DFT results

We ran GGA-PBEsol on RaCaScPO6 (space group #216) and found that its shear modulus (VRH average) is 55.99 GPa, its Hill Young's modulus EH is 152.0 GPa, its C11 is 292.5 GPa, its C12 is 120.3 GPa and its C44 is 41.67 GPa.